According to HSE06 + spin-orbit coupling, strontium magnesium bismuth fluoride (SrMgBiF) (space group #129) has a S (undoped, τ ∝ 1/DOS, 600 K) of -403 uV/K and a S (undoped, τ ∝ 1/DOS, 900 K) of -245 uV/K.
At the r2SCAN + spin-orbit coupling level, vacancy-ordered double perovskite Rb2PdBr6 (remark: The undoped crystal's own electrons and holes change the coefficient by 10 μV/K or more up to 10¹⁹ per cm³ at 600 K and up to 10²⁰ at 900 K, and the second set's often at heavier doping and lower temperature too. Those values, of which some even have their sign reversed, hang on the gap, and on giving electrons and holes the same relaxation time. r2SCAN usually makes a gap too narrow. HSE06 gives these bands a gap of 1.22 eV) shows a S (undoped, τ ∝ 1/DOS, 300 K) of -833 uV/K, a S (undoped, τ ∝ 1/DOS, 600 K) of -454 uV/K and a S (undoped, τ ∝ 1/DOS, 900 K) of -316 uV/K.
According to r2SCAN + spin-orbit coupling, Bi2Cu2O2TeS (space group #99) (remark: The undoped crystal's own electrons and holes change the coefficient by 10 μV/K or more up to 10²⁰ per cm³ at 300 K, up to 10²⁰ at 600 K and up to 10²¹ at 900 K, and the second set's often at heavier doping and lower temperature too. Those values hang on the gap, and on giving electrons and holes the same relaxation time. r2SCAN usually makes a gap too narrow. HSE06 gives these bands a gap of 0.27 eV) has a S (undoped, τ ∝ 1/DOS, 300 K) of -116 uV/K, a S (undoped, τ ∝ 1/DOS, 600 K) of -107 uV/K and a S (undoped, τ ∝ 1/DOS, 900 K) of -86 uV/K.
At the HSE06 + spin-orbit coupling level, yttrium gold antimonide (Y3Au3Sb4) (space group #220) shows a S (undoped, τ ∝ 1/DOS, 600 K) of -712 uV/K and a S (undoped, τ ∝ 1/DOS, 900 K) of -478 uV/K.
At the r2SCAN + spin-orbit coupling level, As2Te5 (space group #12) (remark: The undoped crystal's own electrons and holes change the coefficient by 10 μV/K or more up to 10²⁰ per cm³ at 300 K, up to 10²⁰ at 600 K and up to 10²¹ at 900 K, and the second set's often at heavier doping and lower temperature too. Those values, of which some even have their sign reversed, hang on the overlap, and on giving electrons and holes the same relaxation time. r2SCAN can close a real gap. HSE06 gives these bands no gap) shows a S (undoped, τ ∝ 1/DOS, 300 K) of 9 uV/K, a S (undoped, τ ∝ 1/DOS, 600 K) of -11 uV/K and a S (undoped, τ ∝ 1/DOS, 900 K) of -28 uV/K.
At the HSE06 + spin-orbit coupling level, lithium rhodium silicide (LiRh2Si2) (space group #127) shows a S (undoped, τ ∝ 1/DOS, 300 K) of -14 uV/K, a S (undoped, τ ∝ 1/DOS, 600 K) of -11 uV/K and a S (undoped, τ ∝ 1/DOS, 900 K) of -6 uV/K.
At the HSE06 + spin-orbit coupling level, HgCdS2 (space group Pna21) shows a S (undoped, τ ∝ 1/DOS, 900 K) of -719 uV/K.
According to r2SCAN + spin-orbit coupling, P-Cu2MoS4 (remark: The undoped crystal's own electrons and holes change the coefficient by 10 μV/K or more up to 10¹⁸ per cm³ at 900 K, and the second set's often at heavier doping and lower temperature too. Those values hang on the gap, and on giving electrons and holes the same relaxation time. r2SCAN usually makes a gap too narrow. HSE06 gives these bands a gap of 1.82 eV) has a S (undoped, τ ∝ 1/DOS, 600 K) of 117 uV/K and a S (undoped, τ ∝ 1/DOS, 900 K) of 118 uV/K.
According to HSE06 + spin-orbit coupling, InSbS (space group #12) has a S (undoped, τ ∝ 1/DOS, 900 K) of -679 uV/K.
At the r2SCAN + spin-orbit coupling level, NaBa4CuO4(CO3)2 (space group #121) shows a S (undoped, τ ∝ 1/DOS, 900 K) of -487 uV/K.
According to r2SCAN + spin-orbit coupling, calcium tin sulfide (CaSnS2) (space group #11) (remark: The undoped crystal's own electrons and holes change the coefficient by 10 μV/K or more up to 10¹⁸ per cm³ at 900 K, and the second set's often at heavier doping and lower temperature too. Those values hang on the gap, and on giving electrons and holes the same relaxation time. r2SCAN usually makes a gap too narrow. HSE06 gives these bands a gap of 0.81 eV) has a S (undoped, τ ∝ 1/DOS, 300 K) of -259 uV/K, a S (undoped, τ ∝ 1/DOS, 600 K) of 8 uV/K and a S (undoped, τ ∝ 1/DOS, 900 K) of 62 uV/K.
According to r2SCAN + spin-orbit coupling, hexagonal Ge2Sb2Te5 (space group #164) (remark: The undoped crystal's own electrons and holes change the coefficient by 10 μV/K or more up to 10¹⁹ per cm³ at 300 K, up to 10²⁰ at 600 K and up to 10²⁰ at 900 K, and the second set's often at heavier doping and lower temperature too. Those values, of which some even have their sign reversed, hang on the gap, and on giving electrons and holes the same relaxation time. r2SCAN usually makes a gap too narrow. HSE06 gives these bands a gap of 0.09 eV) has a S (undoped, τ ∝ 1/DOS, 300 K) of 116 uV/K, a S (undoped, τ ∝ 1/DOS, 600 K) of 67 uV/K and a S (undoped, τ ∝ 1/DOS, 900 K) of 54 uV/K.
At the HSE06 + spin-orbit coupling level, strontium aluminum germanide (Sr3Al2Ge2) (space group #71) shows a S (undoped, τ ∝ 1/DOS, 300 K) of -14 uV/K, a S (undoped, τ ∝ 1/DOS, 600 K) of -9 uV/K and a S (undoped, τ ∝ 1/DOS, 900 K) of -3 uV/K.
According to r2SCAN + spin-orbit coupling, Rh(SO4)F (space group #2) (remark: The undoped crystal's own electrons and holes change the coefficient by 10 μV/K or more up to 10¹⁸ per cm³ at 900 K, and the second set's often at heavier doping and lower temperature too. Those values hang on the gap, and on giving electrons and holes the same relaxation time. r2SCAN usually makes a gap too narrow. HSE06 gives these bands a gap of 3.23 eV) has a S (undoped, τ ∝ 1/DOS, 900 K) of -598 uV/K.
At the HSE06 + spin-orbit coupling level, ZnSiAsP (space group #9) shows a S (undoped, τ ∝ 1/DOS, 900 K) of -184 uV/K.
At the HSE06 level, intermetallic Li3SmBi2 (space group #164) shows a S (undoped, τ ∝ 1/DOS, 300 K) of 79 uV/K, a S (undoped, τ ∝ 1/DOS, 600 K) of 81 uV/K and a S (undoped, τ ∝ 1/DOS, 900 K) of 74 uV/K.
At the r2SCAN + spin-orbit coupling level, AgCuHgSnS4 (space group #82) (remark: The undoped crystal's own electrons and holes change the coefficient by 10 μV/K or more up to 10¹⁹ per cm³ at 300 K, up to 10²⁰ at 600 K and up to 10²⁰ at 900 K, and the second set's often at heavier doping and lower temperature too. Those values, of which some even have their sign reversed, hang on the gap, and on giving electrons and holes the same relaxation time. r2SCAN usually makes a gap too narrow. HSE06 gives these bands a gap of 0.72 eV) shows a S (undoped, τ ∝ 1/DOS, 300 K) of -25 uV/K, a S (undoped, τ ∝ 1/DOS, 600 K) of -23 uV/K and a S (undoped, τ ∝ 1/DOS, 900 K) of -24 uV/K.
According to r2SCAN + spin-orbit coupling, ordered Cd0.5Zn0.5O (space group #31) (remark: The undoped crystal's own electrons and holes change the coefficient by 10 μV/K or more up to 10¹⁹ per cm³ at 600 K and up to 10²⁰ at 900 K, and the second set's often at heavier doping and lower temperature too. Those values, of which some even have their sign reversed, hang on the gap, and on giving electrons and holes the same relaxation time. r2SCAN usually makes a gap too narrow. HSE06 gives these bands a gap of 1.47 eV) has a S (undoped, τ ∝ 1/DOS, 300 K) of -556 uV/K, a S (undoped, τ ∝ 1/DOS, 600 K) of -245 uV/K and a S (undoped, τ ∝ 1/DOS, 900 K) of -153 uV/K.
According to HSE06 + spin-orbit coupling, InAsS3 (space group #36) has a S (undoped, τ ∝ 1/DOS, 900 K) of -690 uV/K.
According to r2SCAN + spin-orbit coupling, indium selenide (In2Se5) (space group #9) has a S (undoped, τ ∝ 1/DOS, 900 K) of -776 uV/K.
At the r2SCAN + spin-orbit coupling level, CdAlSbSe (space group R3m) (remark: The undoped crystal's own electrons and holes change the coefficient by 10 μV/K or more up to 10¹⁸ per cm³ at 900 K, and the second set's often at heavier doping and lower temperature too. Those values hang on the gap, and on giving electrons and holes the same relaxation time. r2SCAN usually makes a gap too narrow. HSE06 gives these bands a gap of 1.06 eV) shows a S (undoped, τ ∝ 1/DOS, 600 K) of -590 uV/K and a S (undoped, τ ∝ 1/DOS, 900 K) of -419 uV/K.
At the r2SCAN + spin-orbit coupling level, silver gold sulfide (AgAuS) (space group #11) (remark: The undoped crystal's own electrons and holes change the coefficient by 10 μV/K or more up to 10¹⁸ per cm³ at 600 K and up to 10¹⁹ at 900 K, and the second set's often at heavier doping and lower temperature too. Those values, of which some even have their sign reversed, hang on the gap, and on giving electrons and holes the same relaxation time. r2SCAN usually makes a gap too narrow. HSE06 gives these bands a gap of 0.75 eV) shows a S (undoped, τ ∝ 1/DOS, 300 K) of -541 uV/K, a S (undoped, τ ∝ 1/DOS, 600 K) of -314 uV/K and a S (undoped, τ ∝ 1/DOS, 900 K) of -229 uV/K.
At the r2SCAN + spin-orbit coupling level, mercury phosphide (HgP2) (space group #194) (remark: The undoped crystal's own electrons and holes change the coefficient by 10 μV/K or more up to 10¹⁹ per cm³ at 600 K and up to 10²⁰ at 900 K, and the second set's often at heavier doping and lower temperature too. Those values, of which some even have their sign reversed, hang on the gap, and on giving electrons and holes the same relaxation time. r2SCAN usually makes a gap too narrow. HSE06 gives these bands a gap of 0.27 eV) shows a S (undoped, τ ∝ 1/DOS, 300 K) of 420 uV/K, a S (undoped, τ ∝ 1/DOS, 600 K) of 192 uV/K and a S (undoped, τ ∝ 1/DOS, 900 K) of 74 uV/K.
According to HSE06 + spin-orbit coupling, PtSi3As2 (space group P1) has a S (undoped, τ ∝ 1/DOS, 600 K) of -514 uV/K and a S (undoped, τ ∝ 1/DOS, 900 K) of -354 uV/K.